Simulation summary

* magnesium-doped ZnO, hexagonal BN-like polymorph with planarity enforced, 66.7% cation-site doping, wz (0001) in-plane lattice, ε∥ = -1%, 1 SQS, Mg₃₂Zn₁₆O₄₈: HSE06 on r2SCAN+rVV10 geometries (remark: not checked against measurements) highest filled level relative to the wurtzite film's (aligned at the anions) 0.41 eV, lowest empty level relative to the wurtzite film's (aligned at the anions) 0.69 eV